DFT results

| crystal | space group | functional | bulk modulus [GPa] |
|---|---|---|---|
| Mo3Si | Pm-3n, No. 223 | DFT (r2SCAN) | 264 |